Al4NP2Sb (P-4m2, no. 115), -1.6% (110) biaxial strain / MACE-MPA-0 (machine-learned potential) / V/N: 19.0 Å³/atom
SrCaMgPSb (Cmc21, no. 36) / HSE06 / calculated bandgap energy: 1.49 eV
BaSrCdB2O6 (Cm) / BLYP / electron effective mass: 0.48 m₀
AuAg2 (C2/m, no. 12), -1.5% (001) biaxial strain / HSE06 / V/N: 17.4 Å³/atom